Within r2SCAN, ZrFeRhGa (space group F$\bar{4}$3m, cubic) is found to have a Poisson's ratio ν$_H$ in the Hill approximation of 0.280, a polycrystalline longitudinal sound velocity of 5.999 km s⁻¹, an aggregate shear-wave velocity V$_S$ of 3.314 km s⁻¹ and a Debye temperature from elastic constants of 450.2 K.